Computed values

Ni2AgIn2, (11-20)-cut slab, ~9 Å thick, outermost Ag replaced by Pd by BEEF-vdW (remark: doubtful) => density of states within about 0.2 eV of the Fermi level 0.526 states/eV per atom
TiTaCN(11-20) slab [#160], 7.7 Å slab by HSE06 hybrid DFT (remark: doubtful) => density of states within about 0.2 eV of the Fermi level 0.172 states/eV per atom
Zr2Co2Au [P4/mbm], (100) surface, 3.4 Å film by r2SCAN+rVV10 => density of states within about 0.2 eV of the Fermi level 0.744 states/eV per atom, spin polarisation near the Fermi level 5.16 %, largest spin moment on one atom 1.433 μB
Hf2TiC2 [#12] by r2SCAN+SOC => density of states within about 0.2 eV of the Fermi level 0.344 states/eV per atom
CuAuO2 [P63/mmc] by HSE06 hybrid DFT => density of states within about 0.2 eV of the Fermi level 0.196 states/eV per atom, spin polarisation near the Fermi level 16.57 %, largest spin moment on one atom 0.991 μB
Co3Zn(11-20) slab [#166], 5.0 Å slab by r2SCAN meta-GGA => density of states within about 0.2 eV of the Fermi level 0.580 states/eV per atom, spin polarisation near the Fermi level -52.96 %, largest spin moment on one atom 2.050 μB
FeRhCoGa(110) slab [#216], 8.2 Å slab by optPBE-vdW => density of states within about 0.2 eV of the Fermi level 0.632 states/eV per atom, spin polarisation near the Fermi level -26.06 %, largest spin moment on one atom 2.953 μB
CaMgLa2(110) slab [#99], 5.2 Å slab by r2SCAN+SOC => density of states within about 0.2 eV of the Fermi level 1.330 states/eV per atom
BaAu2GaAl(100) slab [#119], 6.7 Å slab by DFT (PBEsol) => density of states within about 0.2 eV of the Fermi level 0.492 states/eV per atom
Mg2Zr2Zn, (001)-cut slab, ≈10-Å-thick layer with the outermost Mg substituted by Hg, indices in the ordered crystal's lattice basis by DFT-LDA => density of states within about 0.2 eV of the Fermi level 0.693 states/eV per atom
Mg3Y3Pt2Al [#189] by rVV10 => density of states within about 0.2 eV of the Fermi level 0.724 states/eV per atom
Sc2PTe2 [R-3m], sheet, 1 layer by r2SCAN+D3(BJ) => density of states within about 0.2 eV of the Fermi level 0.459 states/eV per atom
Nb4Mo [I4/m] by HSE06 hybrid DFT => density of states within about 0.2 eV of the Fermi level 0.970 states/eV per atom
SrAg2GeSi [I4mm], (100) surface, 8.7 Å film by r2SCAN+rVV10 => density of states within about 0.2 eV of the Fermi level 0.340 states/eV per atom
NbFe4Pt5 [P4/mmm], (101) surface, 10.8 Å film by DFT (PBEsol) => density of states within about 0.2 eV of the Fermi level 0.830 states/eV per atom, spin polarisation near the Fermi level -32.54 %, largest spin moment on one atom 3.095 μB
V2Fe [P-3m1], (10-10) surface, 14.0 Å film by HSE06 hybrid DFT => density of states within about 0.2 eV of the Fermi level 0.372 states/eV per atom